Simulation summary

r2SCAN+rVV10 gives orthorhombic Ag1 Mg1 P1 S4 (space group Pna2<sub>1</sub>) a magnetic moment of 0.0 μB/atom.